Calculations on FeGa$_5$ [I4/mcm] with DFT (r2SCAN) yield an incompressibility of 83 GPa.
Calculations on AgVO$_3$ (silver vanadium trioxide) [C2/m] (using the AgTaO$_3$ cell parameters) with hybrid DFT (HSE06) yield a computed E$_{gap}$ of 2.74 eV.
Calculations on Li$_6$PO$_5$Br [F-43m] (+1.5% biaxial strain parallel to (001), zero out-of-plane strain) with hybrid DFT (HSE06) yield a computed E$_{gap}$ of 6.91 eV.
With DFT (PBEsol), we obtain for AuSn4 [I41/a] a N(E) within ~0.2 eV of E$_F$ of 0.491 states/eV per atom and an energy relative to the Ccce phase of 40.67 meV/atom.
With hybrid DFT (HSE06), we obtain for A15 Cr3Rh [Pm-3n] (-1% biaxial strain in the (001) plane) a computed E$_{gap}$ of 0.00 eV. As measured, unstrained Cr3Rh (A15, Pm-3n) has a band gap of 0 eV (a metal, no gap).
With MGGAC, we obtain for CaCu$_2$O$_3$ [Pmmn] ((001) plane strained biaxially by +0.5%) a N(E) within ~0.4 eV of E$_F$ of 0.284 states/eV per atom.
Calculations on SnAsSe [Pnna] with hybrid DFT (HSE06) yield a computed direct band gap of 2.053 eV.
With PBEsol+SOC, we obtain for BaS (barium monosulfide) [P6$_3$/mmc] (shear strain of +6.75% between the [0001] and [11-20] directions) a computed direct band gap of 2.071 eV. Experimentally, unstrained BaS (NaCl structure, Fm-3m) has a smallest direct gap of 3.94 eV (2 K, at X).
With hybrid DFT (HSE06), we obtain for Pt$_6$Ag$_2$Zn [Fmmm] ((001) plane strained biaxially by +2.4%) a computed E$_{gap}$ of 0.00 eV.
With hybrid DFT (HSE06), we obtain for K$_2$CaI$_4$ [I4/mmm] a computed direct band gap of 4.551 eV.
Calculations on Ga$_5$Al$_3$Se$_5$S$_3$ [P3m1] with DFT (LDA) yield an effective mass of electrons of 0.52 m_0.
With PET-OMat-S (machine-learned potential), we obtain for Co$_2$NiCuAl$_4$ [Amm2] a formation energy from the elements of -0.50 eV/atom.
Calculations on YRu$_4$Sn$_6$ [I-42m] with DFT (PBEsol) yield a mean atomic volume of 20.7 Å3/atom.
Calculations on PbSn2Se3 [Immm] (+1.5% biaxial strain in the (001) plane) with DFT (PBEsol) yield a mean atomic volume of 27.5 Å3/atom.
With MS-PBEl, we obtain for V$_4$Mn$_3$Ru [Pmmm] a N(E) within ~0.2 eV of E$_F$ of 0.551 states/eV per atom.
Calculations on CrRh$_2$ [Cm] with DFT (r2SCAN) yield a N(E) within ~0.2 eV of E$_F$ of 1.049 states/eV per atom.